Computed values

Task: estimate the transition-state theory on optB88-vdW//r2SCAN+rVV10 (no better than guessing on published processes) result for the initial uptake of methoxo(methyl)bis(methylcyclopentadienyl)hafnium after the inhibitor acetylacetone (enol) (100 Pa; a full layer wherever it stays) on Cu(111) (clean) vs. a-HfO2 (6.7 OH nm⁻²) (P_prec = 10 Pa) (remark: r2SCAN+rVV10 missed its lab check on sticking probabilities; first steps on ideal surfaces, not a film's selectivity; one patch of a glass that a learned potential made; the limits are for a further step that takes 1 s or no time; this approach missed its lab check on selectivity; uptake on Cu(111) may be too low; uptake on HfO2 is rough).
Answer: lower bound on log10(r_uptake on Cu(111) / r_uptake on HfO2) at 150 °C 12.0, lower bound on log10(r_uptake on Cu(111) / r_uptake on HfO2) at 250 °C 9.9, lower bound on log10(r_uptake on Cu(111) / r_uptake on HfO2) at 350 °C 8.4, upper end of the range of log10(rate on Cu(111) / rate on HfO2) for uptake at 150 °C 26.1, upper end of the range of log10(rate on Cu(111) / rate on HfO2) for uptake at 250 °C 21.4 and upper end of the range of log10(rate on Cu(111) / rate on HfO2) for uptake at 350 °C 18.2